Crystal, Space group, System, Method, Remark, Result, measured
tetragonal CaPd2GeSi, I4mm, -, DFT (LDA), -, electronic DOS in a window of about ±0.4 eV centered on the Fermi energy 0.527 states/eV per atom, -
β-Ti3Au, Pm-3n, -, WC, -, electronic DOS in a window of about ±0.4 eV centered on the Fermi energy 1.115 states/eV per atom, -
tetragonal Ta2Ti2WRu3, P4mm, superlattice with 2/2 periodicity, PET-MAD-S 1.6 (machine-learned potential), -, bulk elastic modulus 174 GPa, -
tetragonal RbTlK2Cd2O4, P4mm, superlattice with 2/2 periodicity, DFT-PBEsol, -, E_form -0.97 eV per atom, -
cubic YNi4In, F-43m, -, vdW-DF-cx, -, electronic DOS in a window of about ±0.4 eV centered on the Fermi energy 0.800 states/eV per atom, -
W8CoNi, P4/m, 1 + 1 superlattice, optPBE-vdW, doubtful: it includes the strain energy of another functional's geometry, E_form 0.21 eV per atom, -
Ta2WFe, P4/mmm, -, DFT-PBEsol, -, frequency of the highest optical mode at Γ in the computed cell 237.3 1/cm; isotropic Poisson ratio (VRH) 0.349; longitudinal sound velocity vl (polycrystalline) 4.674 km s⁻¹; transverse elastic wave velocity in the polycrystal 2.248 km s⁻¹; Debye temperature from elastic constants 303.1 K, -
rhombohedral CdZn5S6, R3, -, PET-OMAD-S (machine-learned potential), -, E_form -0.79 eV per atom, -
Pt2CuIn, I4/mmm, -, DFT-r2SCAN, -, a-axis length 4.067 Å; length of lattice vector c 7.481 Å; D_calc 15.26 g cm⁻³; mean nearest-neighbour distance 2.763 Å; average bond length from Cu to its 12 closest atoms 2.800 Å, -
orthorhombic LuScMn2Ru2Si2Ge2, C222, superlattice with 1/1 periodicity, optPBE-vdW, doubtful: it includes the strain energy of another functional's geometry, E_form -0.55 eV per atom, -
ZrHfSi2, Pmn21, -, DFT-r2SCAN, -, E_form -0.92 eV per atom, -
tetragonal AlGaN2, P-4m2, superlattice with 3/3 periodicity, DFT-PBEsol, -, D_calc 4.742 g cm⁻³; mean nearest-neighbour distance 1.916 Å; a-axis length 3.141 Å; length of lattice vector c 13.28 Å; average bond length from Ga to its 4 closest atoms 1.942 Å; average bond length from Al to its 4 closest atoms 1.901 Å, -
triclinic AsPTe2S4, P1, superlattice with 2/2 periodicity, DFT-PBEsol, -, D_calc 3.571 g cm⁻³; mean nearest-neighbour distance 2.249 Å; a-axis length 5.938 Å; unit-cell edge length b 8.614 Å; length of lattice vector c 9.574 Å; average bond length from As to its 3 closest atoms 2.290 Å, -
ZrTl6, Fm-3m, -, WC, -, theoretical energy gap 0.00 eV, -
monoclinic ZrSnS2TeSe, Pm, superlattice with 1/1 periodicity, r²SCAN+rVV10, -, electronic DOS in a window of about ±0.4 eV centered on the Fermi energy 0.177 states/eV per atom, -
tetragonal ZrTiNb4Cd2, P-4m2, superlattice with 1/1 periodicity, DFT-HSE06, -, theoretical energy gap 0.00 eV, -
orthorhombic Ta5V5Ru2, Pmma, superlattice with 2/2 periodicity, DFT-PBEsol, -, Debye temperature from elastic constants 351.6 K, -
tetragonal lanthanum fluoride sulfide, P4/nmm, -, DFT-HSE06, -, theoretical energy gap 2.38 eV, "optical gap 3.0 eV (tetragonal, PbFCl type, diffuse reflectance)"
monoclinic Sc6BC, P2/m, superlattice with 1/1 periodicity, DFT-r2SCAN, -, E_form -0.19 eV per atom, -
cubic MgNbCo2, Fm-3m, -, HSE03, doubtful, volume 14.9 Å3/atom, -
rhombohedral Hf4CuZnGa2, R-3m, -, DFT-r2SCAN, -, D_calc 11.63 g cm⁻³; mean nearest-neighbour distance 2.814 Å; a-axis length 4.628 Å; length of lattice vector c 22.68 Å; average bond length from Hf to its 8 closest atoms 2.835 Å, -
tetragonal CdHgSe2, P4/mmm, superlattice with 1/1 periodicity, SCAN, -, theoretical energy gap 0.00 eV, -
tetragonal Gd2SbO2, I4/mmm, -, SOGGA, -, net magnetization 2.79 Bohr magnetons per atom, -
orthorhombic Fe6AlGa, Pmmn, superlattice with 2/2 periodicity, DFT-PBEsol, -, electronic DOS in a window of about ±0.4 eV centered on the Fermi energy 1.015 states/eV per atom; spin polarization around the Fermi energy -21.14 %; maximum site-projected spin moment 2.390 μB, -